{"formula": "InYN2", "sg": "P4/mmm", "case": "neutral interstitial Y, pure-element reservoirs, 32-atom supercell", "xc": "PET-OMAD-S (machine-learned potential)", "defect formation enthalpy ΔHf [eV]": 2.13}
{"formula": "schiavinatoite (BNbO4)", "case": "neutral B vacancy, pure-element reservoirs, 36-atom supercell", "xc": "DFT (LDA)", "defect formation enthalpy ΔHf [eV]": 11.69}
{"formula": "InAlN2", "sg": "Pmn21", "case": "neutral In vacancy, 32-atom cell, from the pure elements", "xc": "RPBE", "remark": "doubtful: it includes the strain energy of another functional's geometry", "defect formation enthalpy ΔHf [eV]": 4.99}
{"formula": "Sn3Ge5", "sg": "P3m1", "case": "neutral Sn vacancy (next to 3 Ge and 1 Sn), Sn-rich environment, 32 atoms per supercell", "xc": "DFT-r2SCAN", "remark": "doubtful: it includes the strain energy of another functional's geometry", "defect formation enthalpy ΔHf [eV]": 1.35}
{"formula": "Sn2Zr2S3Se5", "sg": "P1", "case": "neutral S on the Se site (site 1 of 5), pure-element reservoirs, 24-atom supercell", "xc": "optB86b-vdW", "remark": "doubtful: it includes the strain energy of another functional's geometry", "defect formation enthalpy ΔHf [eV]": -0.34}
{"formula": "ZnCdO2", "sg": "P3m1", "case": "neutral F interstitial, pure-element reservoirs, 36-atom supercell", "xc": "SevenNet-l3i5 (machine-learned potential)", "defect formation enthalpy ΔHf [eV]": -1.39}
{"formula": "HfReSi", "sg": "P31m", "case": "neutral Hf vacancy, 27-atom cell, from the pure elements", "xc": "vdW-DF-cx", "remark": "doubtful: it includes the strain energy of another functional's geometry", "defect formation enthalpy ΔHf [eV]": 5.51}
{"formula": "GaHf2Sb3", "sg": "P-4m2", "case": "neutral Sb vacancy (8-fold site), pure-element reservoirs, 24-atom supercell", "xc": "DFT-PBE", "remark": "doubtful: it includes the strain energy of another functional's geometry", "defect formation enthalpy ΔHf [eV]": 1.70}
{"formula": "Sn2CdMgO6", "sg": "R3", "case": "neutral interstitial O, pure-element reservoirs, 40-atom supercell", "xc": "DFT-PBE", "defect formation enthalpy ΔHf [eV]": 1.76}
{"formula": "InScAlN3", "sg": "P3m1", "case": "neutral N vacancy (next to 3 In and 3 Sc), pure-element reservoirs, 24-atom supercell", "xc": "DFT-PBE", "defect formation enthalpy ΔHf [eV]": 2.50}
{"formula": "Tl3SbS3", "sg": "R3m", "case": "neutral Sb on the S site, pure-element reservoirs, 28-atom supercell", "xc": "DFT-r2SCAN", "remark": "doubtful: it includes the strain energy of another functional's geometry", "defect formation enthalpy ΔHf [eV]": 2.10}
{"formula": "Zr3CN", "sg": "R-3", "case": "neutral C interstitial, 30-atom cell, from the pure elements", "xc": "MACE-MPA-0 (machine-learned potential)", "defect formation enthalpy ΔHf [eV]": -1.11}
{"formula": "Hg3Li", "sg": "P63/mmc", "case": "neutral H interstitial, (0001) biaxial strain ε = +1.2%, 24-atom cell, Hg-rich limit", "xc": "DFT-r2SCAN", "defect formation enthalpy ΔHf [eV]": 1.46}
{"formula": "ZrLi2TeO6", "sg": "R3", "case": "neutral Li vacancy (site 1 of 2), pure-element reservoirs, 40-atom supercell", "xc": "MACE-MPA-0 (machine-learned potential)", "defect formation enthalpy ΔHf [eV]": 3.79}
{"formula": "AlGa2InS6", "sg": "R3", "case": "neutral In on the Ga site (site 1 of 2), pure-element reservoirs, 30-atom supercell", "xc": "DFT (LDA)", "defect formation enthalpy ΔHf [eV]": 0.20}
{"formula": "TiMg2SiO6", "sg": "R3", "case": "neutral Ti vacancy, pure-element reservoirs, 40-atom supercell", "xc": "SevenNet-l3i5 (machine-learned potential)", "defect formation enthalpy ΔHf [eV]": 13.89}
{"formula": "FeMn2SSe2", "sg": "P3m1", "case": "neutral Mn on the S site, pure-element reservoirs, 24-atom supercell", "xc": "SevenNet-l3i5 (machine-learned potential)", "defect formation enthalpy ΔHf [eV]": 0.52}
{"formula": "rhodium(III) fluoride", "sg": "R-3c", "case": "neutral Rh vacancy, Rh-rich environment, 32 atoms per supercell", "xc": "DFT-PBE", "defect formation enthalpy ΔHf [eV]": 3.40}
{"formula": "GaIn3Se2S2", "sg": "P3m1", "case": "neutral S vacancy (next to 3 In), pure-element reservoirs, 32-atom supercell", "xc": "DFT (LDA)", "remark": "doubtful: it includes the strain energy of another functional's geometry", "defect formation enthalpy ΔHf [eV]": 2.69}
{"formula": "GeSi5N8", "sg": "Pm", "case": "neutral H interstitial, pure-element reservoirs, 28-atom supercell", "xc": "MACE-MPA-0 (machine-learned potential)", "defect formation enthalpy ΔHf [eV]": 0.13}
{"formula": "RuWN", "sg": "P4/nmm", "case": "neutral Ru vacancy, pure-element reservoirs, 24-atom supercell", "xc": "DFT (LDA)", "remark": "doubtful: it includes the strain energy of another functional's geometry", "defect formation enthalpy ΔHf [eV]": 2.13}
{"formula": "SnZrSe4", "sg": "Imma", "case": "neutral Se on the Sn site, pure-element reservoirs, 24-atom supercell", "xc": "DFT-PBEsol", "remark": "doubtful: it includes the strain energy of another functional's geometry", "defect formation enthalpy ΔHf [eV]": 1.27}
{"formula": "Sn2S2SeTe", "sg": "P3m1", "case": "neutral Te vacancy, pure-element reservoirs, 24-atom supercell", "xc": "r²SCAN+D3(BJ)", "remark": "doubtful: it includes the strain energy of another functional's geometry", "defect formation enthalpy ΔHf [eV]": 0.82}
{"formula": "NbP2", "sg": "C2/m", "case": "neutral P vacancy (4-fold site), 36-atom cell, P-rich", "xc": "DFT-PBEsol", "defect formation enthalpy ΔHf [eV]": 3.23}
{"formula": "SiGe", "sg": "Cm", "case": "neutral Si vacancy (site 6 of 6), Si-rich environment, 36 atoms per supercell", "xc": "revPBE", "remark": "doubtful: it includes the strain energy of another functional's geometry", "defect formation enthalpy ΔHf [eV]": 2.62}
{"formula": "W2Se3Te", "sg": "P3m1", "case": "neutral Se on the Te site, pure-element reservoirs, 24-atom supercell", "xc": "PET-OMAD-S (machine-learned potential)", "remark": "doubtful: it includes the strain energy of another functional's geometry", "defect formation enthalpy ΔHf [eV]": -0.93}
{"formula": "Y2Pt2SiTe", "sg": "R3m", "case": "neutral Y vacancy (10-fold site), 24-atom cell, from the pure elements", "xc": "DFT-PBE", "remark": "doubtful: it includes the strain energy of another functional's geometry", "defect formation enthalpy ΔHf [eV]": 2.83}
{"formula": "Te", "sg": "C2", "case": "neutral Te vacancy (site 2 of 2), under -2% of biaxial strain in the (11-20) plane, 24-atom cell, from the pure elements", "xc": "MACE-MPA-0+D3(BJ) (machine-learned potential)", "defect formation enthalpy ΔHf [eV]": 0.60}
{"formula": "MgHg2Te3", "sg": "P3m1", "case": "neutral O interstitial, pure-element reservoirs, 24-atom supercell", "xc": "DFT-PBEsol", "defect formation enthalpy ΔHf [eV]": -1.42}
{"formula": "Ga3As2P", "sg": "I-4m2", "case": "neutral Ga vacancy (next to 2 As and 2 P), pure-element reservoirs, 30-atom supercell", "xc": "DFT-PBE", "defect formation enthalpy ΔHf [eV]": 3.64}
{"formula": "InYBa2Te5", "sg": "P21", "case": "neutral Ba vacancy (site 2 of 2), pure-element reservoirs, 36-atom supercell", "xc": "DFT-r2SCAN", "defect formation enthalpy ΔHf [eV]": 6.34}
{"formula": "GeSi11", "sg": "C2", "case": "neutral Si vacancy (site 1 of 6), Si-rich environment, 36 atoms per supercell", "xc": "DFT-PBE", "defect formation enthalpy ΔHf [eV]": 3.47}